Sn$_4$TiGe$_3$O$_{12}$ in P$\bar{1}$, neutral V$_{\mathrm{Ti}}$, under titanium-rich conditions
functional: r2SCAN meta-GGA
formation energy: 12.00 eV